crystal & functional & shortest bond from adsorbate Hf to surface Si [Å] & shortest bond from adsorbate Hf to surface Hf [Å] & shortest bond from adsorbate N to surface Hf [Å] & Hf-C bond length within the adsorbate [Å] & longest Hf-N bond length within the adsorbate [Å] & longest C-N bond length within the adsorbate [Å] \\
\hline
Hf(N(CH3)2)3 adsorbed on Si-terminated HfSi(210) (axes b < c < a) & rev-vdW-DF2 & 2.70 & 3.33 & 2.32 & 2.76 & 2.23 & 1.49 \\